First-principles data

We ran DFT (r2SCAN) on the (001) surface of BiAuO2 (P21/m) (d_slab = 11.8 Å) and found that its electron affinity (EA) is 3.15 eV.

We ran DFT (r2SCAN) on In2Ga5P3Sb4 (Cm) and found that its a is 7.324 Å, its lattice parameter b is 4.223 Å and its lattice constant c is 24.26 Å.

We ran r2SCAN+SOC on InAuZr (P-62m) and found that its N(E) within ~0.2 eV of EF is 0.456 states/eV per atom.

When NbBaAs (P4/nmm) is calculated with hybrid DFT (HSE06), the N(E) within ~0.4 eV of EF is 0.322 states/eV per atom.

When the (10-10) surface of RuRh2Pd (R-3m) (7.7 Å film) is calculated with hybrid DFT (HSE06), the work function Φ is 4.76 eV.

We ran LAK on AlNiS2 (I-42d) (remark: doubtful: it includes the strain energy of another functional's geometry) and found that its enthalpy of formation is -0.91 eV per atom.

We ran r2SCAN+SOC on the (100) surface of Al2Nb3 (P4/mbm) (d_slab = 7.0 Å) and found that its N(E) within ~0.2 eV of EF is 0.849 states/eV per atom.

We ran vdW-DF2 on the (11-20) surface of CoLaPoO6 (P312) (d_slab = 5.2 Å) and found that its magnetization M is 0.22 μ_B/atom.